Simulation summary

Calculations on AlCl2 adsorbed on Al/Ru-terminated RuAl(110) with rev-vdW-DF2 (remark: this method missed its lab check) yield a formation energy relative to Al(s), HCl(g) and H2(g) of -3.87 eV.
Calculations on In on Al's site near the interface of Al2O3 on As-terminated In0.5Ga0.5As(001) (5.1 Å into the amorphous Al2O3 from interface 1, the upper As-terminated (001) face of In0.5Ga0.5As against Al2O3, at a site bonded to 5 O, Fermi level at the VBM of In0.5Ga0.5As, against tetragonal In and fcc Al) with HISS (remark: one site in one model; includes a wider rearrangement of the stack; not converged with the cell's size; a hybrid's energy for a metal is a doubtful reference; not checked against measurements) yield a ΔEf, charge state -2 of 6.35 eV.
With r2SCAN+rVV10//rev-vdW-DF2, we obtain for SiH3SiH2 adsorbed on Ru(0001) precovered with 1.3 hfac per nm² (1.59 nm² cell, hfac: hexafluoroacetylacetonate) (remark: the same calculation in rev-vdW-DF2 missed its lab check on clean surfaces; a bond is so stretched that an adsorbate may be little more than its pieces; an adsorbed state may be short-lived) a formation energy w.r.t. SiH4(g) + H2(g) of -5.33 eV.
With r2SCAN+rVV10//rev-vdW-DF2, we obtain for Zr(CH3) on Al-terminated ZrAl3(110) with the ZrAl₃-type (D0₂₃) structure (remark: the same calculation in rev-vdW-DF2 missed its lab check) a formation energy relative to Zr(s), CH4(g) and H2(g) of 0.33 eV.